Calculated properties

Calculations on Y2SiCl2 in R-3m with r2SCAN+D4 yield a computed band gap of 0.16 eV.